First-principles data

The (210) facet of full-Heusler Ni₂MnSn was studied in RPBE, where its ΔE_H (RPBE) equals -0.49 eV.